Calculations on conduction electrons in AuSbO$_{3}$ in C2/m, No. 12 with r2SCAN + spin-orbit coupling (remark: The undoped crystal's own electrons and holes change the coefficient by 10 μV/K or more up to 10²⁰ per cm³ at 300 K, up to 10²⁰ at 600 K and up to 10²⁰ at 900 K, and the second set's often at heavier doping and lower temperature too. Those values hang on the overlap, and on giving electrons and holes the same relaxation time. r2SCAN can close a real gap. HSE06 gives these bands a gap of 0.44 eV) yield a (S²σ/τ)_max at T = 300 K of 3.9 ×10¹⁰ W/(m K² s), a (S²σ/τ)_max at T = 600 K of 7.4 ×10¹⁰ W/(m K² s) and a (S²σ/τ)_max at T = 900 K of 12 ×10¹⁰ W/(m K² s).
With HSE06 + spin-orbit coupling, we obtain for conduction electrons in BaBi$_{2}$F$_{12}$ in P-1, No. 2 a (S²σ/τ)_max at T = 300 K of 3.8 ×10¹⁰ W/(m K² s), a (S²σ/τ)_max at T = 600 K of 9.4 ×10¹⁰ W/(m K² s) and a (S²σ/τ)_max at T = 900 K of 14 ×10¹⁰ W/(m K² s).
Calculations on conduction electrons in Sr$_{6}$Te$_{3}$SeS$_{2}$ in C2/m, No. 12 with HSE06 + spin-orbit coupling yield a (S²σ/τ)_max at T = 300 K of 10 ×10¹⁰ W/(m K² s), a (S²σ/τ)_max at T = 600 K of 27 ×10¹⁰ W/(m K² s) and a (S²σ/τ)_max at T = 900 K of 46 ×10¹⁰ W/(m K² s).
Calculations on hole carriers in alpha-Li$_{3}$BO$_{3}$ with r2SCAN + spin-orbit coupling yield a (S²σ/τ)_max at T = 300 K of 9.3 ×10¹⁰ W/(m K² s), a (S²σ/τ)_max at T = 600 K of 13 ×10¹⁰ W/(m K² s) and a (S²σ/τ)_max at T = 900 K of 13 ×10¹⁰ W/(m K² s).
Calculations on conduction electrons in AgCuO$_{2}$ in C2/m, No. 12 with r2SCAN + spin-orbit coupling (remark: The undoped crystal's own electrons and holes change the coefficient by 10 μV/K or more up to 10²⁰ per cm³ at 300 K, up to 10²¹ at 600 K and up to 10²¹ at 900 K, and the second set's often at heavier doping and lower temperature too. Those values hang on the overlap, and on giving electrons and holes the same relaxation time. r2SCAN can close a real gap. HSE06 gives these bands a gap of 0.83 eV) yield a (S²σ/τ)_max at T = 300 K of 30 ×10¹⁰ W/(m K² s), a (S²σ/τ)_max at T = 600 K of 40 ×10¹⁰ W/(m K² s) and a (S²σ/τ)_max at T = 900 K of 30 ×10¹⁰ W/(m K² s).
With r2SCAN + spin-orbit coupling, we obtain for holes in Ho2Be2SiO7 in P-421m (remark: The holes are so heavy that they may hop rather than move in bands, which the calculation assumes) a (S²σ/τ)_max at T = 300 K of 12 ×10¹⁰ W/(m K² s), a (S²σ/τ)_max at T = 600 K of 14 ×10¹⁰ W/(m K² s) and a (S²σ/τ)_max at T = 900 K of 14 ×10¹⁰ W/(m K² s).
Calculations on hole carriers in C$_{12}$H$_{8}$FeN$_{10}$ in C2/m, No. 12 with HSE06 + spin-orbit coupling yield a (S²σ/τ)_max at T = 300 K of 31 ×10¹⁰ W/(m K² s), a (S²σ/τ)_max at T = 600 K of 43 ×10¹⁰ W/(m K² s) and a (S²σ/τ)_max at T = 900 K of 44 ×10¹⁰ W/(m K² s).
Calculations on hole carriers in Ag$_{2}$B$_{2}$SeS$_{3}$ in C2, No. 5 with HSE06 + spin-orbit coupling yield a highest power factor normalised by the relaxation time at 300 K with a Seebeck coefficient of magnitude no less than 100 microvolts per K of 21 ×10¹⁰ W/(m K² s).
With HSE06 + spin-orbit coupling, we obtain for hole carriers in Ca$_{6}$Si$_{2}$NF in Fm-3m, No. 225 a (S²σ/τ)_max at T = 300 K of 12 ×10¹⁰ W/(m K² s), a (S²σ/τ)_max at T = 600 K of 31 ×10¹⁰ W/(m K² s) and a (S²σ/τ)_max at T = 900 K of 54 ×10¹⁰ W/(m K² s).
Calculations on hole carriers in CaS$_{2}$O$_{3}$·6H$_{2}$O in P-1, No. 2 with r2SCAN + spin-orbit coupling (remark: The holes are so heavy that they may hop rather than move in bands, which the calculation assumes) yield a (S²σ/τ)_max at T = 300 K of 1.8 ×10¹⁰ W/(m K² s), a (S²σ/τ)_max at T = 600 K of 1.6 ×10¹⁰ W/(m K² s) and a (S²σ/τ)_max at T = 900 K of 1.4 ×10¹⁰ W/(m K² s).
Calculations on holes in ErBi2O4I in P4/mmm with r2SCAN + spin-orbit coupling yield a (S²σ/τ)_max at T = 300 K of 18 ×10¹⁰ W/(m K² s), a (S²σ/τ)_max at T = 600 K of 34 ×10¹⁰ W/(m K² s) and a (S²σ/τ)_max at T = 900 K of 50 ×10¹⁰ W/(m K² s).
Calculations on conduction electrons in BaBe$_{2}$Si$_{2}$O$_{7}$ in Pmn2$_{1}$, No. 31 with HSE06 + spin-orbit coupling yield a (S²σ/τ)_max at T = 300 K of 2.7 ×10¹⁰ W/(m K² s), a (S²σ/τ)_max at T = 600 K of 7.6 ×10¹⁰ W/(m K² s) and a (S²σ/τ)_max at T = 900 K of 14 ×10¹⁰ W/(m K² s).
With r2SCAN + spin-orbit coupling, we obtain for electrons in BiAlO3 in R3m a (S²σ/τ)_max at T = 300 K of 7.6 ×10¹⁰ W/(m K² s), a (S²σ/τ)_max at T = 600 K of 21 ×10¹⁰ W/(m K² s) and a (S²σ/τ)_max at T = 900 K of 37 ×10¹⁰ W/(m K² s).
Calculations on conduction electrons in ReO3-type ScF$_{3}$ with HSE06 + spin-orbit coupling yield a (S²σ/τ)_max at T = 300 K of 40 ×10¹⁰ W/(m K² s), a (S²σ/τ)_max at T = 600 K of 75 ×10¹⁰ W/(m K² s) and a (S²σ/τ)_max at T = 900 K of 97 ×10¹⁰ W/(m K² s).
Calculations on conduction electrons in Sr$_{3}$P$_{14}$ in P2$_{1}$/c, No. 14 with HSE06 + spin-orbit coupling yield a (S²σ/τ)_max at T = 300 K of 19 ×10¹⁰ W/(m K² s), a (S²σ/τ)_max at T = 600 K of 33 ×10¹⁰ W/(m K² s) and a (S²σ/τ)_max at T = 900 K of 39 ×10¹⁰ W/(m K² s).
Calculations on electrons in Ba2CaP2 in P21/c with r2SCAN + spin-orbit coupling yield a (S²σ/τ)_max at T = 300 K of 6.8 ×10¹⁰ W/(m K² s), a (S²σ/τ)_max at T = 600 K of 13 ×10¹⁰ W/(m K² s) and a (S²σ/τ)_max at T = 900 K of 17 ×10¹⁰ W/(m K² s).